r2SCAN+rVV10 run on SiMe2(NMe2)2 adsorbed on chlorinated monoclinic HfO2(-111), with 2.3 terminal Cl and 6.9 bridging Cl per nm², coverage 0.76 per nm², intact finished: shortest non-bonded adsorbate H to surface Hf distance = 3.51 Å, largest-magnitude change in Si-N bond length on adsorption (signed) = 0.013 Å